o-HfO2 in Pca21, tungsten substitutional on hafnium, charge -3, spin 1/2, about C1 symmetry, nucleus: O with 1 W at 2.03 Å and 3 Hf at 2.04 to 2.86 Å, 2.03 Å from the atom with the most spin by DD-PBE0 on HSE06 geometries (remark: the electron may be partly the host's own) -> Fermi contact hyperfine coupling a_iso of ¹⁷O 1.10 MHz, A_dip(¹⁷O) (A∥ = A_iso + 2A_dip) -6.87 MHz, atomic spin population (Voronoi partitioning) 0.055 electrons